Q: What does r2SCAN shifted to the HSE06 gap give for lithium aluminum molybdate (LiAlMo2O8) (space group P-1)?
A: The index of refraction at 589 nm along a principal axis tilted 22° from b is 2.02, the principal refractive index at 589 nm (36° from a) is 2.02 and the n at 589 nm along the indicatrix axis 25° from the crystallographic c axis is 2.10.

Q: What does r2SCAN+rVV10 give for BaSrRhP (space group Amm2)?
A: The small-sphere absorption in water over the 400–700 nm range is 16 μm²/μm³ and the small-sphere absorption in water over the 700–1350 nm range is 2.6 μm²/μm³.